First-principles data

r²SCAN+rVV10 predicts that tricarbonyl(cycloheptatriene)molybdenum adsorbed on methylated a-SiO2 representing SiOCH, with surface densities of 2.8 nm⁻² for Si-CH3 and 1.4 nm⁻² for OH (1.45 nm² of surface per supercell) (remark: not checked against measurements; one patch of a glass that a learned potential made; the slab may have a lower form) has an energy change on adsorption of the intact molecule (negative if bound) of -0.82 eV.